gaseous MoH(CO)⁻, quintet, anion of: carbonylhydridomolybdenum by ωB97M-V//ωB97X-D3(BJ) (remark: a ground state's spin is unsure) → relative electronic energy of the triplet (quintet = 0) 0.28 eV
gaseous NiO(OH)⁺, quintet, cation of: hydroxooxonickel by B2GP-PLYP-D3(BJ)//ωB97X-D3(BJ) (remark: the triplet is spin-contaminated, so the true gap may differ much; a ground state's spin is unsure) → relative electronic energy of the triplet (quintet = 0) 0.65 eV